r2SCAN+rVV10 and r2SCAN gives Ag3InGa2Se6 (space group I-4) a stiffness matrix element C11 of 74.0 GPa, a stiffness matrix element C12 of 52.6 GPa, a stiffness matrix element C13 of 52.3 GPa, a stiffness matrix element C33 of 66.5 GPa, a stiffness matrix element C44 of 14.7 GPa and a stiffness matrix element C66 of 23.6 GPa. r2SCAN predicts that In(NO₃)₃ (indium nitrate) (space group Cc) has a stiffness matrix element C11 of 18.8 GPa, a stiffness matrix element C12 of 2.1 GPa, a stiffness matrix element C13 of 10.9 GPa, a stiffness matrix element C22 of 24.4 GPa, a stiffness matrix element C23 of 10.0 GPa and a stiffness matrix element C33 of 28.4 GPa. r2SCAN gives La4Ga6O15 (space group Ima2) a stiffness matrix element C11 of 208 GPa, a stiffness matrix element C12 of 81.0 GPa, a stiffness matrix element C13 of 91.8 GPa, a stiffness matrix element C22 of 208 GPa, a stiffness matrix element C23 of 101 GPa and a stiffness matrix element C33 of 221 GPa. r2SCAN+rVV10 and r2SCAN predicts that C₁₄H₂₀Cl₂N₂Na₂O₇S₂ (space group C2) has a stiffness matrix element C11 of 33.4 GPa, a stiffness matrix element C12 of 10.1 GPa, a stiffness matrix element C13 of 11.9 GPa, a stiffness matrix element C22 of 30.6 GPa, a stiffness matrix element C23 of 12.8 GPa and a stiffness matrix element C33 of 24.0 GPa. r2SCAN and HSE06 gives AgCuF₆ (space group P312) a stiffness matrix element C11 of 104 GPa, a stiffness matrix element C12 of 46.7 GPa, a stiffness matrix element C13 of 63.1 GPa, a stiffness matrix element C33 of 134 GPa, a stiffness matrix element C44 of 60.6 GPa and a stiffness matrix element C15 of 11.8 GPa. r2SCAN+U and PBEsol+U predicts that Bi₃FeO₇ (space group P2₁) has a stiffness matrix element C11 of 165 GPa, a stiffness matrix element C12 of 85.5 GPa, a stiffness matrix element C13 of 73.9 GPa, a stiffness matrix element C22 of 175 GPa, a stiffness matrix element C23 of 66.2 GPa and a stiffness matrix element C33 of 140 GPa. r2SCAN+U predicts that Ca₂W₃O₈ (space group Cm) has a stiffness matrix element C46 of 8.8 GPa. r2SCAN+rVV10 and r2SCAN predicts that TlTbP2Se6 (space group P21) has a stiffness matrix element C44 of 21.5 GPa, a stiffness matrix element C55 of 13.4 GPa, a stiffness matrix element C66 of 19.0 GPa, a stiffness matrix element C15 of 0.7 GPa, a stiffness matrix element C25 of 2.3 GPa and a stiffness matrix element C35 of 2.8 GPa. r2SCAN gives BaSrCu₂S₂F₂ (space group P4mm) a stiffness matrix element C11 of 127 GPa, a stiffness matrix element C12 of 33.7 GPa, a stiffness matrix element C13 of 52.7 GPa, a stiffness matrix element C33 of 99.8 GPa, a stiffness matrix element C44 of 39.3 GPa and a stiffness matrix element C66 of 22.8 GPa. r2SCAN+rVV10 and r2SCAN predicts that KLaSiS₄ (space group P2₁) has a stiffness matrix element C46 of -1.2 GPa. r2SCAN+rVV10 and r2SCAN gives Ga₃AsTeSe₂ (space group Cm) a stiffness matrix element C11 of 96.1 GPa, a stiffness matrix element C12 of 10.7 GPa, a stiffness matrix element C13 of 21.9 GPa, a stiffness matrix element C22 of 103 GPa, a stiffness matrix element C23 of 30.4 GPa and a stiffness matrix element C33 of 91.5 GPa. r2SCAN and HSE06 gives EuSnF₇ (space group P2₁) a stiffness matrix element C11 of 64.1 GPa, a stiffness matrix element C12 of 31.2 GPa, a stiffness matrix element C13 of 24.6 GPa, a stiffness matrix element C22 of 49.2 GPa, a stiffness matrix element C23 of 15.3 GPa and a stiffness matrix element C33 of 129 GPa. r2SCAN+U and HSE06 gives SrLaMnTaO6 (space group Pc) a stiffness matrix element C11 of 246 GPa, a stiffness matrix element C12 of 108 GPa, a stiffness matrix element C13 of 115 GPa, a stiffness matrix element C22 of 214 GPa, a stiffness matrix element C23 of 107 GPa and a stiffness matrix element C33 of 227 GPa. r2SCAN predicts that MgAl2SiN4 (space group I-42m) has a stiffness matrix element C11 of 314 GPa, a stiffness matrix element C12 of 133 GPa, a stiffness matrix element C13 of 167 GPa, a stiffness matrix element C33 of 260 GPa, a stiffness matrix element C44 of 191 GPa and a stiffness matrix element C66 of 159 GPa. r2SCAN predicts that CdBeSe₂ (space group Cm) has a stiffness matrix element C11 of 112 GPa, a stiffness matrix element C12 of 30.4 GPa, a stiffness matrix element C13 of 45.9 GPa, a stiffness matrix element C22 of 98.8 GPa, a stiffness matrix element C23 of 46.5 GPa and a stiffness matrix element C33 of 112 GPa. r2SCAN+rVV10 and r2SCAN gives Sn₄SeS₃ (space group Pm) a stiffness matrix element C44 of 24.3 GPa, a stiffness matrix element C55 of 23.7 GPa, a stiffness matrix element C66 of 37.1 GPa, a stiffness matrix element C15 of 0.7 GPa, a stiffness matrix element C25 of 0.4 GPa and a stiffness matrix element C35 of 0.5 GPa. r2SCAN+rVV10 and r2SCAN predicts that MgCd₃Te₄ (space group Amm2) has a stiffness matrix element C11 of 63.7 GPa, a stiffness matrix element C12 of 25.3 GPa, a stiffness matrix element C13 of 36.4 GPa, a stiffness matrix element C22 of 63.2 GPa, a stiffness matrix element C23 of 36.2 GPa and a stiffness matrix element C33 of 51.9 GPa. r2SCAN predicts that Ca4SbAsO (space group I4mm) has a stiffness matrix element C11 of 118 GPa, a stiffness matrix element C12 of 28.0 GPa, a stiffness matrix element C13 of 27.6 GPa, a stiffness matrix element C33 of 88.7 GPa, a stiffness matrix element C44 of 36.3 GPa and a stiffness matrix element C66 of 43.9 GPa. r2SCAN predicts that AgMg₂InS₄ (space group I4̄2m) has a stiffness matrix element C11 of 73.8 GPa, a stiffness matrix element C12 of 53.5 GPa, a stiffness matrix element C13 of 52.5 GPa, a stiffness matrix element C33 of 70.0 GPa, a stiffness matrix element C44 of 26.1 GPa and a stiffness matrix element C66 of 26.9 GPa. r2SCAN+U and HSE06 gives NiCr3(PO4)4 (space group Pm) a stiffness matrix element C44 of 68.8 GPa, a stiffness matrix element C55 of 59.8 GPa, a stiffness matrix element C66 of 57.9 GPa, a stiffness matrix element C15 of 1.1 GPa, a stiffness matrix element C25 of -0.2 GPa and a stiffness matrix element C35 of 5.9 GPa. r2SCAN gives AgBO₂ (silver metaborate) (space group I4̄2d) a stiffness matrix element C11 of 348 GPa, a stiffness matrix element C12 of 134 GPa, a stiffness matrix element C13 of 163 GPa, a stiffness matrix element C33 of 276 GPa, a stiffness matrix element C44 of 96.3 GPa and a stiffness matrix element C66 of 80.7 GPa. r2SCAN predicts that Ga2Se2S (space group Cc) has a stiffness matrix element C44 of 26.3 GPa, a stiffness matrix element C55 of 22.1 GPa, a stiffness matrix element C66 of 22.7 GPa, a stiffness matrix element C15 of -3.3 GPa, a stiffness matrix element C25 of -0.6 GPa and a stiffness matrix element C35 of -5.2 GPa. r2SCAN+rVV10 and r2SCAN predicts that La₃AlTe₆ (space group Cmc2₁) has a stiffness matrix element C11 of 75.4 GPa, a stiffness matrix element C12 of 27.6 GPa, a stiffness matrix element C13 of 28.8 GPa, a stiffness matrix element C22 of 64.8 GPa, a stiffness matrix element C23 of 22.5 GPa and a stiffness matrix element C33 of 67.8 GPa. r2SCAN gives La₃AgSnS₇ (space group P6₃) a stiffness matrix element C11 of 103 GPa, a stiffness matrix element C12 of 33.9 GPa, a stiffness matrix element C13 of 48.6 GPa, a stiffness matrix element C33 of 80.5 GPa and a stiffness matrix element C44 of 33.6 GPa. r2SCAN predicts that BaCaTi₂O₆ (space group Amm2) has a stiffness matrix element C44 of 75.0 GPa, a stiffness matrix element C55 of 82.4 GPa and a stiffness matrix element C66 of 103 GPa. r2SCAN predicts that CuAlGeSe₄ (space group I4̄) has a stiffness matrix element C16 of 0.1 GPa. r2SCAN gives LiScP₂O₇ (lithium scandium pyrophosphate) (space group P2₁) a stiffness matrix element C11 of 120 GPa, a stiffness matrix element C12 of 35.5 GPa, a stiffness matrix element C13 of 44.4 GPa, a stiffness matrix element C22 of 115 GPa, a stiffness matrix element C23 of 47.8 GPa and a stiffness matrix element C33 of 113 GPa. r2SCAN gives LaWBO6 (space group P21) a stiffness matrix element C44 of 29.0 GPa, a stiffness matrix element C55 of 34.5 GPa, a stiffness matrix element C66 of 60.9 GPa, a stiffness matrix element C15 of -8.5 GPa, a stiffness matrix element C25 of -14.9 GPa and a stiffness matrix element C35 of 10.4 GPa. r2SCAN gives Cu₂ZnGeSe₂S₂ (space group Fmm2) a stiffness matrix element C11 of 123 GPa, a stiffness matrix element C12 of 35.6 GPa, a stiffness matrix element C13 of 61.0 GPa, a stiffness matrix element C22 of 136 GPa, a stiffness matrix element C23 of 60.8 GPa and a stiffness matrix element C33 of 103 GPa. r2SCAN+rVV10 and r2SCAN predicts that Cu₂WTe₄ (space group I4̄2m) has a stiffness matrix element C11 of 69.5 GPa, a stiffness matrix element C12 of 15.2 GPa, a stiffness matrix element C13 of 12.0 GPa, a stiffness matrix element C33 of 33.1 GPa, a stiffness matrix element C44 of 12.9 GPa and a stiffness matrix element C66 of 25.7 GPa. r2SCAN+rVV10 and r2SCAN predicts that Mg₂HgSe₃ (space group Cc) has a stiffness matrix element C46 of -6.8 GPa. r2SCAN and PBEsol+U predicts that MnGa₂Se₄ (manganese gallium selenide) (space group I4̄) has a stiffness matrix element C11 of 55.6 GPa, a stiffness matrix element C12 of 25.5 GPa, a stiffness matrix element C13 of 32.7 GPa, a stiffness matrix element C33 of 59.2 GPa, a stiffness matrix element C44 of 31.6 GPa and a stiffness matrix element C66 of 26.4 GPa.